ordered SrHf0.5Ti0.5O3 [#87], [001]–[110] shear strain: +4.5% | SG4 | electron band mass 0.72 m₀
Ga5AlAs2Sb4 [#5] | r2SCAN | electron band mass 0.04 m₀